First-principles data

Cu2O3 (No. 43), (310) surface plane by r2SCAN -> surface energy γ 0.97 J m-2
Ag3Cd2ScSn12Te18 (No. 10), (010) surface plane by r2SCAN -> surface energy γ 0.29 J m-2